Computed values

Co7Ta6 μ phase(10-11) slab, 4.1 Å film | HSE06 | DOS within ~0.2 eV of E_F 0.630 states/eV per atom
monoclinic Mo8V3(100) slab (space group C2/m), 14.1 Å film | BEEF-vdW | DOS within ~0.2 eV of E_F 0.792 states/eV per atom